We ran GGA-PBEsol on GaAlBi2 (P-4m2) and found that its bulk modulus is 42 GPa. Experiment gives unstrained TiO2 (anatase, I41/amd) a band gap of 3.2 eV (bulk). We ran PBEsol+U on the titanium oxide TiO2 (P3221) (+1.6% uniaxial strain along [1-100]) and found that its calculated Eg is 3.82 eV. We ran HSE06@PBE on a sheet of KI and found that its calculated smallest direct gap is 4.957 eV. We ran GGA-PBEsol on the Rh-Cu-Al compound RhCuAl4 (I422) (+2.4% uniaxial strain along [001]) and found that its average lateral strain is -0.638 %. When TaNbCN (Pmm2) (-1.2% biaxial strain in the (010) plane) is calculated with GGA-PBE, the average DOS within approximately ±0.2 eV of the Fermi level is 0.540 states/eV per atom, the avg. Fermi velocity vF is 3.719 10⁵ m/s, the strain energy per atom is 7.423 meV per atom and the mean in-plane stress (negative in compression) is -8.687 GPa. We ran PET-OMat-S (machine-learned potential) on the Zr-Cu-Pb compound ZrCuPb (P63/mmc) and found that its lowest zone-centre optic mode frequency (negative when imaginary) is -74.69 cm-1. When Ge2As2Te5 (P-3m1) is calculated with LDA, the atomic volume is 25.8 A^3/atom. When the lanthanum scandium oxide LaScO3 (P2/m) is calculated with r²SCAN, the mh* (harmonic average over directions) is 1.587 m_0. We ran GGA-PBEsol on the hafnium titanium niobium nitride HfTi2NbN4 (P2/m) (at 12 GPa) and found that its atomic volume is 9.8 A^3/atom. When the Bi-Ga compound BiGa (Fm-3m) is calculated with PET-OMAD-S (machine-learned potential) (remark: without LO-TO splitting), the highest Γ-point phonon frequency is 109 cm-1. We ran MACE-MPA-0 (machine-learned potential) on tetragonal SrCuO2 and found that its G_VRH is 62.46 GPa, its Hill-averaged Young's modulus is 157.4 GPa, its elastic modulus C11 is 235.8 GPa, its elastic modulus C12 is 108.2 GPa, its elastic modulus C13 is 41.24 GPa and its elastic modulus C33 is 167.0 GPa. We ran GGA-PBE on a sheet of WMoTe4 (-1.6% biaxial strain in its plane) and found that its lowest zone-centre optic mode frequency (negative when imaginary) is 74.70 cm-1. We ran GGA-PBEsol on CsHClF (Ima2) (-1% biaxial strain in the (010) plane) and found that its longest center-to-vertex distance in the F coordination polyhedron is 1.031 angstrom. When the tungsten niobium vanadium oxide WNb2VO8 (Pm) (-1.5% uniaxial strain along [100]) is calculated with PET-OMat-S (machine-learned potential) (remark: doubtful: it relaxed to a cell whose proportions differ from the given one's by over 8%), the strain energy per atom is 0.978 meV per atom and the uniaxial stress σ (positive in tension) is -1.681 GPa. We ran vdW-DF2 on the Li-Ag compound Li3Ag (Fm-3m) and found that its atomic volume is 16.8 A^3/atom. We ran GGA-PBE on NaCuH2S2 (Pccm) (-0.5% biaxial strain in the (010) plane) and found that its me* is 0.34 m_0. We ran GGA-PBE on TiSiN2O (P21) and found that its ΔEf is -1.71 eV/atom. We ran GGA-PBEsol on the silver hydride Ag2H (P-3m1) and found that its ΔEf is 0.14 eV/atom. We ran GGA-PBEsol on MgBi (P-6m2) (-2% biaxial strain in the (0001) plane) (remark: doubtful) and found that its strain energy per atom is 3.417 meV per atom. We ran LDA on Si4C3Ge (P-43m) and found that its lowest zone-centre optic mode frequency (negative when imaginary) is 202.0 cm-1. When Zn4ZrGeSi2N8 (P1) is calculated with GGA-PBE, the atomic volume is 11.7 A^3/atom. We ran GGA-PBE on the lanthanum scandium indium nitride La3Sc2InN6 (P3m1) and found that its density is 6.405 g cm⁻³, its mean distance to the closest neighbouring atom is 2.414 angstrom, its unit-cell parameter a is 3.514 angstrom, its c-axis length is 17.11 angstrom and its mean distance d_avg of the 6 nearest atoms from the La site is 2.576 angstrom. When NbMo3S7Se (P3m1) is calculated with PBE+D3(BJ), the average DOS within approximately ±0.4 eV of the Fermi level is 0.190 states/eV per atom. We ran PBE+D3(BJ) on Sn2S2SeTe (P3m1) (P3m1 order with 20% unlike pairs) and found that its ΔEf is -0.34 eV/atom.